DFT results

With RPBE//rev-vdW-DF2, we obtain for the reaction Ru(EtCp)(dmpd)* → Ru(cyclo[C(CHCH3)CHCHCHCH])(dmpd)* + H* on Ru(0001) precovered with 1.3 dmpd per nm² (1.59 nm² cell, dmpd: 2,4-dimethylpentadienyl) (remark: it binds differently on the clean surface) an energy of the transition state less that on the clean surface, both relative to the gas of 0.86 eV.

Calculations on the reaction N-H* + TiCl4 → N-TiCl3* + HCl (first ligand exchange) on AlN(101̄0) surface terminated by one NH₂ per top-layer Al and one H per top-layer N (surface cell area 0.93 nm²) with transition-state theory on r²SCAN+rVV10 (remark: this method missed its lab check on barriers; other bonds change too; the products lie above the transition state) yield a log10 of the rate constant of crossing the barrier in s⁻¹ (from the adsorbed state, 100 °C) of 6.2, a log10 of the rate constant of crossing the barrier in s⁻¹ (from the adsorbed state, 200 °C) of 7.5, a log10 of the rate constant of crossing the barrier in s⁻¹ (from the adsorbed state, 300 °C) of 8.3 and a log10 of the rate constant of crossing the barrier in s⁻¹ (from the adsorbed state, 400 °C) of 8.9.

Calculations on W on the Al site (W_Al) in zinc-blende aluminum antimonide with r²SCAN+rVV10 with HSE06 band edges (remark: spin-orbit coupling matters here, and is left out; less sure for a partly filled d or f shell) yield a transition level above valence band (+1/0) of 0.95 eV, a transition level below conduction band (+1/0) of 0.81 eV, a transition level above valence band (0/-1) of 1.39 eV and a transition level below conduction band (0/-1) of 0.37 eV.

Calculations on O-doped wurtzite Al₀.₇₅Sc₀.₂₅N with O on 6.25% of anion sites and charge-compensating vacancies on 2.08% of cation sites ((0001) film, +3% epitaxial strain, one Al₃₅Sc₁₂N₄₅O₃ SQS supercell) with LDA (remark: not checked against measurements) yield a lattice constant a of 3.299 Å and a lattice constant c of 4.760 Å.

Calculations on the reaction Rh(CH2CHCHCH2)(Cp)* → Rh(cyclo[CCHCHCHCH])(CH2CHCHCH2)* + H* on Rh(111) with RPBE//rev-vdW-DF2 yield an activation barrier from the adsorbed reactant of 0.69 eV and an energy of the transition state relative to the gas-phase reactant of 0.12 eV.

With PBEsol ΔSCF on r²SCAN+rVV10 geometries, we obtain for a surface Ga atom (bonded to 3 N and 2 F; 1.8 Å below the surface's top heavy atom; one of 3 alike) of GaN(0001), with three F for every four top Ga atoms (remark: its lab check passed, but had no case like this; the slab has an unscreened polarization field; the slab's own field lowers the top's lines by roughly 0.2 eV against the substrate's) a core-level Ga 2p3/2 binding-energy shift (relative to the substrate's own line) of 0.63 eV.

Calculations on an In atom (neighbours O at 2.10, 2.11, 2.15, 2.20 and 2.27 Å; nearest metal Zn at 3.03 Å; 4.53 Å from the defect) at an O vacancy (charge +1; the missing O was bonded to 2 Ga and 1 Zn; nearest metals Ga at 1.7 Å, Zn at 1.9 Å, In at 2.8 Å, Ga at 2.8 Å and In at 3.4 Å) in InGaZnO₄ (amorphous) with r²SCAN (remark: not checked against measurements; a learned potential made the glass; this method's Ga and In couplings were 30 to 70% too small in two measured radicals; the isotropic part lacks core polarization; this form is never the stable one in HSE06) yield an isotropic ¹¹⁵In hyperfine coupling of 125 MHz, a principal ¹¹⁵In hyperfine value (smallest in size) of 122 MHz, a principal ¹¹⁵In hyperfine value (middle in size) of 123 MHz and a principal ¹¹⁵In hyperfine value (largest in size) of 131 MHz.

With rev-vdW-DF2, we obtain for solid C4H16B2N2 (SMILES C[N+]1(C)[BH2-][N+](C)(C)[BH2-]1) (molecular solid, P1̄, 1 f.u. per primitive cell) (remark: this method missed its lab check on differences between like compounds) a change in zero-point energy on sublimation of -3.5 kJ/mol.

With r²SCAN + T-matrix and Boltzmann transport, we obtain for S on the As site (S_As) in ZB gallium arsenide (1E20 defects/cc, defect charge +1, free-carrier scattering off) (remark: this method missed its lab check on dopants that give free carriers; the defect's scattering is probably a little low) a lattice thermal conductivity at 300 K (free paths limited by boundaries to 20 nm) of 6.58 W/(m K), a lattice thermal conductivity at 300 K (free paths limited by boundaries to 100 nm) of 14.4 W/(m K) and a lattice thermal conductivity at 300 K (free paths limited by boundaries to 1000 nm) of 26.3 W/(m K).

Calculations on the gas-phase dissociative electron attachment e⁻ + ZrCl3(OMe) → ZrCl3⁻ + OCH3 with PBE0-D3(BJ)//ωB97X-D3(BJ) (remark: not checked against measurements; a ground state's spin is unsure) yield a thermochemical threshold energy at 0 K of 3.53 eV.

Calculations on a free-standing (100)-cut slab of Pbca TiO₂ (brookite) containing 6 layers of metal atoms (indices referred to a 9.2 × 5.4 × 5.1 Å cell, 1 × (2 N substituting for 3 O) per 28 Å² surface cell on each side) with one-shot HSE06 on r²SCAN+rVV10 orbitals and geometries (remark: this method missed its lab check; the k-mesh can miss a band edge) yield an ionisation energy (from the bulk band edge, mean of both faces) of 7.41 eV.

With ωB97X-D3(BJ), we obtain for the vapor-phase reaction of Ir(acac)(CO)₂ with H₂ to form the oxidative-addition product IrH₂(acac)(CO)₂ (acac: acetylacetonate) a Hirshfeld charge on the Ir in the product of 0.15 e.

With PBE0-D3(BJ), we obtain for the gas-phase reaction GeCl3(NMe2) → GeCl2(NMe2) + Cl a bond dissociation enthalpy at 298 K of 358.7 kJ/mol and a reaction entropy at 298 K and 1 bar of 143 J/(mol K).

Calculations on the Al–Cl pair (neutral atoms, isolated) (lowest-energy state found, ratio of the interatomic potential to the unscreened nuclear repulsion) with scalar-relativistic r²SCAN (remark: not checked against measurements) yield a screening function (0.9 Å apart) of 0.0258, a screening function (1 Å apart) of 0.0197, a screening function (1.1 Å apart) of 0.0145, a screening function (1.2 Å apart) of 0.00998, a screening function (1.3 Å apart) of 0.00630 and a screening function (1.4 Å apart) of 0.00344.

In experiments on Al3Ta (phase not stated), the work function is 3 eV (1500 K, approximate). Calculations on the (213) surface plane of tetragonal Al₃Ta (tantalum trialuminide) (space group I4/mmm) (outer planes as cut: Al/Al/Al/Ta at depths of 0.0/0.4/0.7/1.1 Å, axes: 3.8 × 3.8 × 8.6 Å) with r²SCAN+rVV10//rev-vdW-DF2 (remark: not checked against measurements) yield a work function of 4.4 eV.

Calculations on a complex of S on the O site and N on the O site (S_O–N_O) in monoclinic hafnium oxide (space group P2₁/c) (charge +1, on the O site with 3 Hf at 2.04 to 2.14 Å, atom: S with 1 N at 1.72 Å and 5 Hf at 2.42 to 3.27 Å, part of the defect) with r²SCAN ΔSCF (remark: such values missed their lab check, which had only other elements) yield a core-level S 2p binding-energy shift (relative to S on O's site at charge 0) of 2.12 eV, an initial-state part of the S 2p shift (relative to S on O's site at charge 0) of 2.11 eV and a final-state (screening) part of the S 2p shift (relative to S on O's site at charge 0) of 0.01 eV.